Simulation summary

crystal & symmetry & system & theory & remark & result \\
\hline
single Zr adatom on TiN(111) with 1 ML of O occupying the sites of the next N layer & - & - & r2SCAN+rVV10 & an idealized termination & distance to the closest O atom at the energetically most favorable site 2.00 Å; perpendicular height over the clean surface's highest atom, in the most favorable site 1.21 Å; Bader charge at the lowest-energy site 1.85 e; magnitude of the Hirshfeld atomic spin population N↑ − N↓ of the adatom at the minimum-energy site 0.63 μ_B \\
bare monoclinic HfO2(001) & - & surface Hf atom (bonded to 6 O; 0.7 Å below the adsorbate-free surface's top heavy atom) beside intact adsorbed Mo(CO)6, coverage 0.95 per nm² & PBEsol ΔSCF on r2SCAN+rVV10 geometries & its lab check passed, but had no case like this; the surface is metastable, as it has a lower form; a bond of the surface opens; less sure for a transition metal in a compound & ΔBE(Hf 4f7/2) vs. the substrate peak -0.44 eV \\
N adatom on Ir(111) already carrying 2.9 PF3 species/nm² & - & slab area 1.03 × 10⁻¹⁴ cm² per cell & RPBE//rev-vdW-DF2 & the same calculation in rev-vdW-DF2 missed its lab check on clean surfaces & formation energy relative to NH3(g) and H2(g) 0.94 eV; change in E_ads with respect to the pristine surface (positive = less strongly bound) 0.04 eV \\
layered hexagonal (held flat) ZnO with Cd on 8.33% of the cation sites & - & clamped to the wurtzite phase's (0001) plane at -3% biaxial strain, one quasi-random Zn44Cd4O48 cell & LDA & not checked against measurements & energy difference from the wurtzite film, E − E_film(wurtzite) 366.7 meV per formula unit \\
sandwich of non-crystalline Al2O3 between TiN(001) slabs (oxygen content raised by 5.2 atoms per nm²) & - & N atom (bonded to 6 Ti at 2.10 to 2.17 Å; 3.0 Å from the defect's centre; 2.1 Å into the electrode from the electrode's outer plane) at O on N's site (4.3 Å into the electrode from the electrode's outer plane) in a stack & r²SCAN & one small model of the interface; the stack has a lower, rebuilt form & Bader charge on N in the ground state -1.82 e \\
otherwise adsorbate-free GaAs(110) surface & - & reaction C2H5* + H* → C2H6(g) (recombinative desorption) at two top atoms that face each other across a trough (Ga-C2H5 and As-H), slab model with a 1.35 nm² lateral cell & transition-state theory on ωB97M-V//r2SCAN+rVV10 & r2SCAN+rVV10 missed its lab check on barriers & log10(k/s⁻¹) at 400 °C 2.8; log10(k/s⁻¹) at 550 °C 4.6; log10(k/s⁻¹) at 700 °C 5.9 \\
amorphous In-Ga-Zn oxide (In:Ga:Zn = 1:4:1) & - & O atom (bonded to 1 In and 2 Ga; 2.97 Å from the defect) at an O vacancy (charge 0; the missing O was bonded to 3 Ga; nearest metals Ga at 1.5 Å, Ga at 1.7 Å, Ga at 2.5 Å, Ga at 3.3 Å and Ga at 3.5 Å) & HSE06 on r2SCAN geometries & such values missed their lab check; a learned potential made the glass & C_Q(¹⁷O) 5.39 MHz \\
transition state for H diffusion into Al/Ru-terminated RuAl(110) & - & 10.5 at./nm² of adsorbed H (8 per simulation cell), path linking the weakest-bound atom's most stable surface and subsurface (to 2.15 Å depth) sites, others as surface spectators & rev-vdW-DF2 & - & largest atomic displacement in the host lattice caused by all the cell's hydrogen atoms together 0.24 Å; energy needed to deform the host lattice to accommodate all H atoms in the cell 0.50 eV \\
formation of 2 H* from surface-bound H2 on the (111) facet of Rh with CHC already adsorbed at an areal density of 4.0 nm⁻² & - & slab area 1.01 × 10⁻¹⁴ cm² per cell & rev-vdW-DF2 & not checked against measurements; the surface itself rearranges; an adsorbed state may be short-lived & reaction energy at infinite separation of the adsorbed species -0.79 eV \\
cleavage of CH4* into CH3* and H* on NiSi(111) with Ni/Si termination and 5.2 preadsorbed CH3 per nm² & - & slab area 1.16 × 10⁻¹⁴ cm² per cell & optB88-vdW//rev-vdW-DF2 & not checked against measurements & reaction energy at infinite separation of the adsorbed species 1.02 eV \\
4H-SiC & P63mc & F on C's site next to Ga on Si's site, 4H polytype, charge +1, spin 1/2, on the hexagonal site of Si and the quasi-cubic site of C, about C1 symmetry, nucleus: Si with 4 C at 1.84 to 1.90 Å, 3.14 Å from the atom with the most spin & PBEsol on HSE06 geometries & this charge is never the stable one; the isotropic part lacks core polarization & A_iso(²⁹Si) -82.7 MHz; A_dip(²⁹Si) (A∥ = A_iso + 2A_dip) -1.17 MHz \\
cubic Sc2O3 & Ia-3 & N on O's site next to a vacancy of Sc, charge +1, C1 symmetry, local vibrational mode: the 2nd highest of 2, an asymmetric O-N-O stretch & r²SCAN & - & fractional contribution of the defect's nitrogen atom to the kinetic energy of the mode 0.55; modal KE fraction (O neighbour, 1.38 Å from defect N) 0.18; modal KE fraction (O neighbour, 1.37 Å from defect N) 0.16; angle between ⟨110⟩ and the displacement of the defect N atom 3 degrees \\
Se-doped SiGe (F-43m, 7.3×10²⁰ cm⁻³, 3.12% of Ge sites substituted) & - & ordered alloy supercell, periodic charge-neutral doping, pristine r2SCAN lattice constants, SOC not included & TASK on r2SCAN geometries & not checked against measurements; its carriers are neither clearly free nor bound & shift of the valence band maximum on doping, referenced to the host atomic cores -0.102 eV; Bloch character retained by the valence band edge 97 %; Se contribution to the valence band maximum 1.8 % \\
solid Mo(C5H4tBu)2H2 & - & molecular crystal, space group P-1, 2 formula units per primitive cell & r2SCAN+rVV10//rev-vdW-DF2 & the same calculation in rev-vdW-DF2 missed its lab check on differences between like compounds; melting and decomposition are ignored & vapour pressure at 25 °C expressed as log₁₀(p/Pa) -4.0; vapour pressure at 75 °C expressed as log₁₀(p/Pa) -1.0; vapour pressure at 125 °C expressed as log₁₀(p/Pa) 1.3; vapour pressure at 175 °C expressed as log₁₀(p/Pa) 3.0; T_sub(P_vap = 1 Torr) 421 K \\
amorphous In-Ga-Zn-O (In:Ga:Zn = 2:1:2) & - & O atom (bonded to 1 In and 3 Zn; 3.64 Å from the defect) at an O vacancy holding one H (charge +1; as H on metal; the missing O was bonded to 2 Ga and 1 Zn; nearest metals Ga at 1.7 Å, Zn at 2.1 Å, Ga at 2.8 Å, Zn at 2.9 Å and In at 3.4 Å) & r²SCAN & not checked against measurements; a learned potential made the glass; includes a lasting rearrangement of the glass; without the cell's charged background, about 0.2 eV higher per unit of positive charge; with the core hole its sign may differ & ΔEB(O 1s, initial state) with respect to the pristine-film O average 0.30 eV; O 1s binding energy shift without final-state effects, relative to the same atom in the absence of the defect 0.13 eV \\
amorphous ternary oxide containing gallium and zinc in a mole ratio of 1 to 5 & - & O atom (neighbours Ga at 1.95 Å (which has 3 O), Zn at 1.96 Å (4 O), Ga at 1.96 Å (5 O), Zn at 2.07 Å (4 O); 3.03 Å from the defect) at an O vacancy with one H 2.8 Å away (charge -1; as H on metal; the missing O was bonded to 1 Ga and 2 Zn; the metals nearest to the vacant site are Zn at 1.5 Å, Ga at 1.6 Å, Zn at 1.9 Å, Zn at 3.2 Å and Zn at 3.5 Å) & LAK on r2SCAN geometries & such values missed their lab check; a learned potential made the glass; metals trap two of the electrons, and in HSE06 such forms are almost never as stable as charge +1 & C_Q(¹⁷O) -3.28 MHz; asymmetry parameter η of the electric field gradient tensor 0.84 \\
Al3Hf & I4/mmm & unsupported (001) film with a thickness of 1.99 nm, made, D022-ordered, 9-monolayer slab, Al termination at both surfaces, T = 300 K, current parallel to [010] & r²SCAN & not checked against measurements & ballistic-limit G/W 10.9 G₀/nm; ballistic conductance per unit area 0.424 ×10¹⁵ S/m²; ballistic G/A as a fraction of the bulk value 0.814; electrical conductivity normalized to the bulk value for the same constant relaxation time 0.616 \\
bare AlN(10-10) & - & C atom (in C2H6N; bonded to 3 H and N; C-N 1.43 Å) of reacted ZrCp(NMe2)3 (split into C9H17N2Zr (on Al and N) and C2H6N (on Al)), coverage 0.59 per nm² & PBEsol ΔSCF on r2SCAN+rVV10 geometries & its lab check passed, but had no case like this; other products may be lower & C 1s core ionization energy (relative to the vacuum level of the surface with no adsorbate, calibrated using one experimental peak) 290.53 eV \\
tetragonal SrTiO3 & - & Re_Ti defect, charge +1, spin 1, about C1 symmetry, nucleus: O with 2 Ti at 1.88 to 2.03 Å and 2 Sr at 2.74 Å, 4.37 Å from the atom with the most spin, mean of 2 alike & PBEsol on HSE06 geometries & some of the distortion may be the host's own & ¹⁷O isotropic hyperfine coupling constant -0.38 MHz; axial component of the ¹⁷O hyperfine tensor, (A∥ − A_iso)/2 -0.77 MHz; ¹⁷O CQ -0.43 MHz; local spin population from Voronoi analysis 0.010 electrons \\
perovskite SrZrO3 supercell of 8 formula units with 1 Zr replaced by Mg and another 2 by Nb & - & lowest-energy arrangement found, stress-free, space group P-1, pseudocubic axes with a ≤ b ≤ c, single domain at 0 K, clamped strain & LDA & not checked against measurements & relative permittivity εr in the a direction from the D–E chord between ±1 MV/cm 41.0; field-induced polarization along a at 1 MV/cm 3.54 μC cm⁻²; energy stored per unit volume at 1 MV/cm in the a direction 1.77 J/cm³ \\
free sheet of graphene & - & one impact of a neutral 25 eV Xe atom, 0 K slab, normal-incidence trajectory whose line lies 1.10 Å and 1.11 Å from two C atoms at the top & r2SCAN molecular dynamics & not checked against measurements; one trajectory, not a mean & number of substrate bonds left broken 0.00 \\
W(CO)6 adsorbed on Si(110), with one H on each top Si atom & - & coverage 0.80 per nm², intact & r2SCAN+rVV10 & - & nearest nonbonded approach of adsorbate O to surface Si 3.52 Å \\
wurtzite ZnO & P6_3mc & Cu_Zn-Si_Zn, charge +2, C1 symmetry, local vibrational mode: the highest of 4, mainly a stretch of O-Si & RPBE at r2SCAN's lattice & its lab check passed, but had no case like this & ν_harm 874 cm^-1 \\
freestanding (101)-oriented tetragonal Hf0.5Zr0.5O2 (P42/nmc) thin film with a thickness of 5 cation layers & - & orientation referred to a 3.6 Å × 3.6 Å × 5.2 Å cell, cation planes alternately Hf and Zr, 2 surface O per 45 Å² on each face replaced with 2 F apiece & r2SCAN+rVV10 & not checked against measurements; the bare film is only metastable & substitution energy per O replaced with 2 F, relative to the clean slab, with HF as reactant and H2O as by-product (negative if exothermic) -2.281 eV; ionisation energy minus that of the adsorbate-free film (taken from the bulk valence band edge, mean of both sides) 1.53 eV \\
amorphous InGaZnO4 with 6.9 OH per nm² & - & loss peak (mostly the O-H stretch of OH bonded to Ga and In) in the infrared difference spectrum (after less before, reacting groups only, field normal to the surface, 20 cm-1 line width) of the step O-H* + O-AlMe2* → (O)2AlMe* + CH4 (earlier: AlMe3 monomer binds at O-H and loses Me as CH4), 1.2 nm² cell & r2SCAN+rVV10 & not checked against measurements; one small patch, and a learned potential made the glass; noisy force constants; the product may have lower forms & IR intensity loss per cell (equivalent single line of the same peak height) 24 km/mol \\
(101) surface of α-cristobalite SiO2 with 4.9 Q³ silanols/nm² & - & band of the antisymmetric Si-O stretch of O bonded to two Si (one mode per cell) at the reacting site after the step O-H* + SiMe2(NMe2)2 → O-SiMe(NMe2)2* + CH4, computational cell 1.6 nm² in area & rev-vdW-DF2 & the product may have lower forms & avg. bond length (stretching bonds) 1.630 Å \\
amorphous In-Ga-Zn-O (In:Ga:Zn = 3:1:1) & - & O atom (bonded to 3 In; 3.30 Å from the defect) at an O vacancy (charge +2; the missing O was bonded to 4 In; nearest metals In at 2.2 Å, In at 2.5 Å, In at 2.6 Å, In at 2.7 Å and In at 3.1 Å) & LAK on r2SCAN geometries & such values missed their lab check; a learned potential made the glass & C_Q(¹⁷O) 4.75 MHz \\
the aqueous cleavage of the Si-N bond of Si(NHSiH3)(OH)2-NHSiH3 (a cluster model of silicon nitride) by H2PO4⁻ & - & 3 further explicit waters, etchant at 1 mol/L, associative path & PBE0-D3(BJ)/SMD//B3LYP-D4 & this method missed its lab check & G_rel of the reactant complex (RC) at 25 °C, with the infinitely separated reactants set to zero 0.1 kJ mol⁻¹; free energy of the Si–O bond-forming transition state TS1 relative to the isolated reactants at 25 °C 54.8 kJ mol⁻¹; free energy of the adduct intermediate relative to the isolated reactants at 25 °C -1.0 kJ mol⁻¹; Gibbs free energy of TS2 (Si–N bond cleavage) relative to the separated reactants at 25 °C 5.2 kJ mol⁻¹; ΔG(separated reactants → product complex) at 25 °C -34.9 kJ mol⁻¹ \\
zinc-blende GaP & F-43m & Ge on P's site, charge 0, spin 1/2, about C1 symmetry & HSE06 & sensitive to the k-mesh & total net spin on gallium atoms 0.25 electrons; total net spin on germanium atoms 0.26 electrons; total net spin on phosphorus atoms 0.49 electrons \\
bare Ru(0001) & - & N atom (bonded to 2 C and Ta; one of 2 alike) of intact adsorbed Ta(NMe2)5, coverage 0.99 per nm² & r2SCAN ΔSCF on r2SCAN+rVV10 geometries & not checked against measurements; at best metastable, as a reacted form is lower & initial-state part of the N 1s shift (relative to N bonded to 2 C and Ta in gaseous Ta(NMe2)5, a mean over 5 such atoms, after adding the adsorbate-free surface's work function) 1.71 eV \\
θ-Al2O3 & C2/m & Cl on O's site next to a vacancy of O, in the lowest form on its migration path & HSE06 & a rival form or path lies close; not checked against measurements & P_min (q = +1, EF at VBM), lowest principal value of the elastic dipole tensor Pij (P > 0 for expansion) 4.3 eV; P2 (principal elastic dipole components ordered P1 ≤ P2 ≤ P3, positive = expansive), q = +1, EF = E_VBM 6.6 eV; largest principal value of the elastic dipole tensor in charge state +1 with the Fermi level at the VBM (positive for lattice expansion) 15.4 eV \\
AuAl2 & Fm-3m & unsupported (111) film with a thickness of 1.73 nm, made, 15 atomic planes, both surfaces ending in Al 0.87 Å above the adjacent Au plane as cut & r²SCAN & this method missed its lab check on elements' work functions & WF 4.53 eV \\